Ti3SiC2 (space group P63/mmc) by GGA-PBEsol → logarithmic mean energy of the phonons that couple 33.6 meV, product of λ and the phonons' mean square energy 550 meV²